## In4PdSr (No. 11)
SOGGA results
density of states within about 0.4 eV of the Fermi level: 0.403 states/eV per atom